{"compound": "amorphous Al2O3/amorphous InGaZn4O7 heterostructure", "system": "O atom (bonded to 3 Al at 1.80 to 1.83 Å; 4.6 Å from the defect's centre; 0.2 Å into the amorphous Al2O3 from the interface) at an O vacancy (charge 0; 2.2 Å into the amorphous InGaZn4O7 from the interface) in a stack", "method": "PBEsol ΔSCF on HSE06 geometries", "remark": "atoms' shifts narrowly missed their lab check; one small model of the interface", "ΔEB(O 1s) relative to the same atom in the defect-free system [eV]": -0.03, "ΔEB^initial(O 1s) vs. the same atom without the defect [eV]": -0.04, "final-state relaxation contribution to the O 1s BE shift vs. the same atom with no defect [eV]": 0.01}
{"compound": "Si/Ce-codoped ZrO2 in the antipolar Pbca phase, 6.25 cation% Si and 6.25 cation% Ce", "system": "fully relaxed, single Zr28Si2Ce2O64 SQS", "method": "DFT-LDA", "remark": "not checked against measurements", "total energy difference with respect to the polar Pca2_1 polymorph [meV per formula unit]": 7.8}
{"compound": "Cu_i near the SiO2/Si(001) interface in model 2", "system": "2.7 Å into the Si from interface 1, bonded to 1 O + 6 Si at charge +1, bonded to 1 O + 1 Si at charge -1, Fermi level at the VBM of Si, against fcc Cu", "method": "HSE06 hybrid DFT", "remark": "one site in one model; a hybrid's energy for a metal is a doubtful reference; not checked against measurements", "E_f (q = +1) [eV]": 0.77, "E_f (q = 0) [eV]": 1.87}
{"compound": "o-HfO2", "space_group": "Pca21, #29", "system": "carbon–zirconium complex (C(O)–Zr(Hf)), q = -1, S = 1/2, 4-fold coordinated O site with a mean Hf–O distance of 2.18 Å, approximate C1 symmetry", "method": "r²SCAN on HSE06 geometries", "remark": "this charge is never the stable one; the electron may be partly the host's own", "summed spin population Σρ(C) [electrons]": 0.66, "summed spin population Σρ(Hf) [electrons]": 0.06, "summed spin population Σρ(O) [electrons]": 0.21, "summed spin population Σρ(Zr) [electrons]": 0.07}
{"compound": "amorphous 5:1:6 indium-gallium-zinc oxide", "system": "In atom (bonded to 6 O; 3.68 Å from the defect) at interstitial H (charge -1; as a hydroxyl; nearest metals In at 2.7 Å, Zn at 2.7 Å, Ga at 2.8 Å, Zn at 2.8 Å and Zn at 3.3 Å)", "method": "r2SCAN meta-GGA", "remark": "such values missed their lab check, which had only other elements; a learned potential made the glass; it may ionize in a larger cell; metals trap two of the electrons, and in HSE06 such forms are almost never as stable as charge +1; the sign means little, as η is near 1", "indium-115 quadrupolar coupling C_Q [MHz]": -164, "EFG asymmetry parameter η": 0.90}
{"compound": "bare anatase TiO2(101)", "system": "O atom (in C3H7O; bonded to C, and to Ti of the surface) of the adsorbed product of the step Ti(OiPr)4 → Ti(OiPr)3* + OiPr*, coverage 0.86 per nm²", "method": "r²SCAN ΔSCF on r²SCAN+rVV10 geometries", "remark": "its lab check passed, but had no case like this; the product may have lower forms", "EB(O 1s) (adsorbate-free surface E_vac = 0, calibrated to one experimental line) [eV]": 536.35, "O 1s core-level shift with respect to the substrate line [eV]": 0.77, "initial-state term of ΔEB(O 1s) relative to the substrate line [eV]": 0.22, "final-state term of ΔEB(O 1s) relative to the substrate peak [eV]": 0.55}
{"compound": "ZrSiO4", "space_group": "I41/amd, #141", "system": "diffusion of interstitial boron, path: the lowest for long-range travel, charge -1", "method": "DD-r²SCAN", "remark": "a rival form or path lies close; not checked against measurements", "lowest principal value of the elastic dipole difference, saddle point minus orientation-averaged ground state (positive = expansive) [eV]": -19.7, "second-largest eigenvalue of the migration dipole tensor P_sad − ⟨Pgs⟩, ground state averaged over its orientations, positive sign for dilation [eV]": -6.8, "ΔP_max, largest principal elastic dipole of the transition state after subtracting the orientation-averaged ground-state dipole (positive for dilatation of the crystal) [eV]": 8.7}
{"compound": "wet-etch step hydrolysing the Si-H bond of Si(GeH3)3-H (SiGe cluster model) with acid H3O⁺ in water", "system": "extra explicit H2O: 3, etchant: 1 mol/L, pathway: direct, no adduct", "method": "LC-ωPBE-D3(BJ)/SMD//B3LYP-D4", "remark": "this method missed its lab check; the change with temperature is unreliable; probably too high, as the hydronium must stay beside the bond", "log10 of the reaction rate per bond in 1/s from the Eyring equation at 80 °C with 1 M etchant": -9.4, "log10 of the reaction rate per bond in 1/s from the Eyring equation at 160 °C with 1 M etchant": -7.0}
{"compound": "the first transition state in the aqueous cleavage of the Si-O bond of Si(OH)2-O in the ring Si(OH)2O(SiH2O)2 (a cluster model of strained SiO2) by H3PO4 with H3O⁺", "system": "3 further explicit waters, etchant at 1 mol/L, its parts already together, associative path; at this point: Si-O forms", "method": "B3LYP-D4/C-PCM", "Si-O bond distance (bond to the leaving group) [Å]": 1.687, "imag. freq. (abs. value) [cm-1]": 84, "incipient Si–O bond length [Å]": 2.148, "entering group–reaction centre–leaving group angle [deg]": 176}
{"compound": "gas-phase dissociative ionization e⁻ + Sc(SMe)3 → Sc(SMe)2 + SMe⁺ (rearranged) + 2 e⁻", "method": "B2GP-PLYP-D3(BJ)//ωB97X-D3(BJ)", "remark": "not checked against measurements", "0 K thermochemical threshold energy [eV]": 11.83}
{"compound": "amorphous indium-zinc oxide (2:1 In:Zn)", "system": "In atom (bonded to 5 O; to 6 O without the defect; 2.49 Å from the defect) at an O vacancy with one H 3.3 Å away (charge -1; as H on metal; the missing O was bonded to 3 In and 1 Zn; the metals nearest to the vacant site are In at 1.8 Å, In at 1.9 Å, In at 2.0 Å, In at 3.4 Å and In at 3.5 Å)", "method": "r2SCAN meta-GGA", "remark": "such values missed their lab check, which had only other elements; a learned potential made the glass; metals trap two of the electrons, and in HSE06 such forms are almost never as stable as charge +1", "indium-115 quadrupolar coupling C_Q [MHz]": 184, "EFG asymmetry parameter η": 0.72}
{"compound": "the gas-phase silylation SiH2I2 + SiHCl3 → SiH2ISiCl3 + HI", "method": "transition-state theory with Eckart tunneling on PW6B95-D3(BJ)//ωB97X-D3(BJ)", "remark": "not checked against measurements", "base-10 logarithm of the limiting high-pressure rate constant k∞ in cm³ molecule⁻¹ s⁻¹ at 100 °C": -45.0, "base-10 logarithm of the limiting high-pressure rate constant k∞ in cm³ molecule⁻¹ s⁻¹ at 200 °C": -38.6, "base-10 logarithm of the limiting high-pressure rate constant k∞ in cm³ molecule⁻¹ s⁻¹ at 300 °C": -34.5, "base-10 logarithm of the limiting high-pressure rate constant k∞ in cm³ molecule⁻¹ s⁻¹ at 400 °C": -31.5}
{"compound": "surface step Ni(CO)4(ads) → Ni(CO)3(ads) + CO(ads) on Ni/Si-terminated NiSi(111) with a preadsorbed I coverage of 4.3 nm⁻²", "system": "surface cell area 1.16 nm²", "method": "optB88-vdW//rev-vdW-DF2", "remark": "the same calculation in rev-vdW-DF2 missed its lab check on clean surfaces' barriers; it binds differently on the clean surface; the clean surface's value is doubtful", "transition-state energy relative to that on the clean surface, both referenced to the gas phase [eV]": 0.93}
{"compound": "Si–Ge bond cleavage in SiH2(OH)-GeH3 (a cluster model of SiGe) by F⁻ in aqueous solution", "system": "associative pathway, 3 additional explicit waters, etchant concentration 1 mol/L", "method": "ωB97M-V/SMD//B3LYP-D4", "remark": "this method missed its lab check; rough, as its top isn't a saddle; ωB97M-V's barriers for Ge and SiGe are far above those from measured etch rates", "Gibbs free energy barrier at 25 °C (largest rise from the reactants or any preceding minimum) [kJ/mol]": 31.6, "log10 of the reaction rate per bond in 1/s from the Eyring equation at 25 °C with 1 M etchant": 7.3, "log10 k_Eyring (second order, per bond, k in L mol⁻¹ s⁻¹, dilute limit, 25 °C)": 7.3}
{"compound": "reaction Ta(HN(CH3)2)(N(CH3)2)4(NH)* → Ta(N(CH3)2)4(NH)* + HN(CH3)2* on N-terminated ε-TaN(10-11)", "method": "RPBE//rev-vdW-DF2", "remark": "the top lies below the separated reactants or products", "activation energy from the adsorbed reactant [eV]": -0.08}
{"compound": "VOCl3 + H2O2 → VO(OOH)Cl2 + HCl (gas-phase protonolysis)", "method": "ωB97X-D3(BJ)", "entropy of activation at 298 K and 1 bar (singlet pathway, from separated reactants) [J/(mol K)]": -166.0, "zero-point energy correction to the activation enthalpy from separated reactants (singlet pathway) [kJ/mol]": -7.9}
{"compound": "Ho-doped monoclinic ZrO2 (P21/c) with Ho on 12.5% of cation sites and charge-compensating vacancies on 3.12% of O sites", "system": "fully relaxed, single Zr28Ho4O62 SQS", "method": "HSE06 hybrid DFT", "remark": "not checked against measurements; 4f levels left out", "calculated band-gap energy (counting any defect levels) [eV]": 5.13}
{"compound": "amorphous Si2N2O with 1.7 NH2, 3.4 OH and 3.4 NH per nm²", "system": "etch step (*NH)(*O)Si(OH)2 + H2O(g) → (*NH)Si(OH)3 + *OH (H2O breaking the Si-O back bond; once the site has reacted with 1 H2O), at the Si that starts bonded to O at 1.62, O at 1.63, O at 1.66 and N at 1.71 Å, whose 1.66 Å bond breaks, 1.18 nm² cell", "method": "RPBE//r²SCAN+rVV10", "remark": "not checked against measurements; one patch of a glass that a learned potential made; one site of one small amorphous model; the surface is metastable, as it has a lower form", "E_ads of the reactant (negative if bound) [eV]": -0.43, "reaction energy from separated reactants to product at the most favorable site found [eV]": -0.25}
{"compound": "the reaction Al(CH3)2Cl* → Al(CH3)2* + Cl* on Al/Co-terminated CoAl(110) precovered with 6.6 CH3 per nm²", "system": "0.91 nm² cell", "method": "rev-vdW-DF2", "remark": "this method missed its lab check on clean surfaces' barriers; the layer rearranges into a higher form than its reference, and a lower one may exist; an adsorbed state may be short-lived; the barrier may be too high, as the path starts above the reactants' lowest state; the saddle has no imaginary mode on a rigid slab", "activation energy from the adsorbed reactant [eV]": 0.81, "reverse Ea relative to isolated adsorbed products [eV]": 0.69}
{"compound": "amorphous 3:1:1 indium-gallium-zinc oxide", "system": "Zn atom (bonded to 5 O; 2.95 Å from the defect) at interstitial H (charge -1; as a hydroxyl; nearest metals Zn at 2.5 Å, In at 2.6 Å, In at 2.6 Å, Ga at 2.6 Å and In at 2.9 Å)", "method": "r2SCAN meta-GGA", "remark": "not checked against measurements; a learned potential made the glass; metals trap two of the electrons, and in HSE06 such forms are almost never as stable as charge +1; includes a lasting rearrangement of the glass; without the cell's charged background, about 0.2 eV higher per unit of positive charge; with the core hole its sign may differ", "initial-state chemical shift of the Zn 1s binding energy from its mean in the defect-free film [eV]": 0.04, "Zn 1s BE shift (initial state only, same atom, defective minus pristine) [eV]": -0.01}
{"compound": "zinc-blende SiGe", "system": "tantalum substituting for silicon, an ordered alloy, charge 0, spin 1/2, about D2d symmetry", "method": "HSE06 hybrid DFT", "summed spin population Σρ(Ge) [electrons]": 0.10, "summed spin population Σρ(Si) [electrons]": 0.10, "summed spin population Σρ(Ta) [electrons]": 0.80}
{"compound": "PdSi", "space_group": "Pnma", "system": "free-standing 1.23 nm thick (001) film, 16 atomic layers, both faces Si-terminated and cut 0.73 Å above the next Pd layer, 300 K, current along [010]", "method": "RPBE on rescaled r²SCAN geometries", "remark": "not checked against measurements", "ballistic conductance per width G/W at -0.2 eV relative to the Fermi level [G₀/nm]": 8.10, "ballistic conductance per width G/W at -0.1 eV relative to the Fermi level [G₀/nm]": 8.33, "ballistic conductance per width G/W at +0.1 eV relative to the Fermi level [G₀/nm]": 8.87, "ballistic conductance per width G/W at +0.2 eV relative to the Fermi level [G₀/nm]": 7.90}
{"compound": "gas-phase dissociation Sb(OH)(OiPr)2⁻ → Sb(OiPr)2⁻ + OH", "method": "ωB97M-V//ωB97X-D3(BJ)", "remark": "not checked against measurements", "energy change on dissociation at 0 K [eV]": 2.90}
{"compound": "Pb2ZrTiO6", "space_group": "R3m, #160", "system": "barium substituting for titanium", "method": "DD-RSH-CAM", "remark": "this charge state isn't settled", "shortest Ba–O bond length, q = 0 [Å]": 2.45, "barium displacement from the lattice site in the 0 charge state [Å]": 0.72, "shortest Ba–O bond length, q = -2 [Å]": 2.35, "barium displacement from the lattice site in the -2 charge state [Å]": 0.35}